Calculated properties

Crystal  Symmetry  Theory  Energy separation between the two highest valence bands [eV]
C24H22Cl2N4O6  P-1  r2SCAN+rVV10  0.71
Ba2ThCd2Sb4  C2/m  r2SCAN+rVV10  0.31
C22H40N10O8  P-1  r2SCAN+rVV10  0.00
C18H16FNO  P2_1, monoclinic  r2SCAN+rVV10  0.00
ThRb2Br4F2  C2/m, monoclinic  r2SCAN+rVV10  0.26
ordered Cs1.5Rb0.5CdSn  Pm, monoclinic  r²SCAN  0.30
CdLiNa2Br5  Cmc2_1, orthorhombic  r2SCAN+rVV10  0.00
Mg3GeTe4  I-42m  r2SCAN+rVV10  1.63
TaO2F  Cc, monoclinic  r²SCAN  0.04
C12H8FN2O2V  P-1, triclinic  r2SCAN+rVV10  0.08
SnAuAsTe3  P2_1/m, monoclinic  r2SCAN+rVV10  0.13
Tl5CsO8  C2/m, monoclinic  r²SCAN  0.00
YSrIO6  P-31c, trigonal  r²SCAN  0.00
MgSrAsI  R-3m, rhombohedral  r2SCAN+rVV10  0.00
Bi2YLiCs2  Ibam, orthorhombic  r2SCAN+rVV10  0.47
Sc2YRb3Te6  C2/m, monoclinic  r2SCAN+rVV10  0.00